Compound; Space group; System; Method; Result
TiVGe₂; Pmm2, no. 25; biaxial ε_∥ = +1.5%, (100) plane; DFT (PBEsol); volume 15 Å³/atom
Mg₂Hg₃ZnS₆; P3m1, no. 156; at p = 0.5 GPa; mBJ; calculated smallest direct gap 1.582 eV
Co₇Sn; Fm3̄m, no. 225; -; r2SCAN meta-GGA; "density of states within about 0.2 eV of the Fermi level 0.609 states/eV per atom; spin polarisation near the Fermi level -43.17 %; largest spin moment on one atom 1.932 μB"
C₄H₆N₂Te₄; P1̄, no. 2; at p = 1 GPa; r2SCAN+D3(BJ); calculated smallest direct gap 0.923 eV